DFT results

At the PBE0@PBE level, a two-dimensional (2D) nanosheet of SnSSe (space group C2/m, #12) (2-layer stack) shows a computed E$_g$ (direct) of 2.538 eV.

At the PBE+D3(BJ) level, Li$_3$PSe$_4$ (space group I-42m, #121) shows an effective mass of electrons of 0.95 mₑ.

According to PBE, TiNi2Al (space group Fm-3m) has a lattice constant a of 5.898 Å, a ρ$_{calc}$ of 6.223 g cm⁻³, an average nearest-neighbor distance ⟨d$_{NN}$⟩ of 2.554 Å and a smallest interatomic separation of 2.554 Å. Measurements on it find a = 5.85 Å (L2_1 (Heusler)) and a density of 6.38 g/cm³ (DO3).

According to LDA, the (001) surface of C54 TiSi2 (space group Fddd) (8.4 Å film) has a mean density of states in a window of roughly ±0.2 eV centred on E$_F$ of 0.719 states/eV per atom.

At the r2SCAN+rVV10 level, BaAlSi (space group P-6m2, #187) shows a mean density of states in a window of roughly ±0.4 eV centred on E$_F$ of 0.487 states/eV per atom.

According to PBE+D3(BJ), a Mn dopant on a Li site (Mn$_{Li}$) in LiH$_2$N (space group P4$_2$/ncm, #138) (dopant: Mn, 12.5%) (remark: doubtful: the moment doesn't fit the electron count, so bands are partly filled on this k-mesh) has a total spin moment per cell of 4.122 μ_B and a largest on-site spin moment of 3.546 μ_B.

According to PBE, LiGaSe$_2$ (space group R3m, #160) has a formation enthalpy of -0.82 eV atom⁻¹.

According to PBEsol, an Y dopant on a Sc site (Y$_{Sc}$) (site 1 of 2) in h-ScMnO$_3$ (1 in every 6 substituted) has a lattice constant a of 5.839 Å, a c-axis length of 11.23 Å, a doped-site bond distance d$_{avg}$, averaged over the 7 nearest neighbours of 2.273 Å and a per-atom volume change ΔV/V$_0$ of 2.081 %.